Computed values

Calculations on HfPdAu (P4/nmm) with DFT (r2SCAN) yield an elastic constant (C11) of 221 GPa, an elastic constant (C12) of 167 GPa, an elastic constant (C13) of 124 GPa, an elastic constant (C33) of 311 GPa, an elastic constant (C44) of 69.4 GPa and an elastic constant (C66) of 117 GPa.
With hybrid DFT (HSE06), we obtain for Li6Zr6HCl18 (P1) a sizes of the largest moments within atomic spheres (Zr) of 0.16 μB.
With r²SCAN+U+rVV10, we obtain for VI2Br (Amm2) a nearest neighbours (V–Br) of 2.55 Å and a nearest neighbours (V–I) of 2.75 Å.
Calculations on Ba3AuP (P2_1/m) with r²SCAN+rVV10 yield a states at the Fermi level per eV per atom of its element (Ba 5d) of 0.62, a states at the Fermi level per eV per atom of its element (Au 5d) of 0.016 and a states at the Fermi level per eV per atom of its element (P 3p) of 0.20.